formula	space group	theory	remark	CBM effective mass [m_e]
BeGePAs	No. 24	r2SCAN	-	0.33
CuKH$_{2}$	No. 122	PBEsol	doubtful	0.40
Li$_{4}$H$_{2}$O$_{2}$BrCl	No. 6	PBEsol+D3(BJ)	-	0.47
ZnBe$_{2}$MgSe$_{2}$S$_{2}$	No. 3	PBEsol+U	-	0.49
PbSr$_{2}$S$_{4}$	No. 11	PBEsol	-	0.34
Zn$_{4}$SSe$_{2}$Te	No. 38	r2SCAN	-	0.15
Ti$_{3}$SrBa$_{2}$O$_{9}$	No. 156	r2SCAN	-	0.87
ordered CdS$_{0.2}$Se$_{0.8}$	No. 119	r2SCAN	-	0.10
AlGaScN$_{3}$	No. 107	MN12-L	doubtful	0.34
WRb$_{3}$O$_{3}$F$_{3}$	No. 146	PBEsol	-	2.55
SrBaKRbI$_{6}$	No. 146	r2SCAN	-	0.36
TaS$_{2}$IBr	No. 2	r2SCAN+D3(BJ)	-	1.20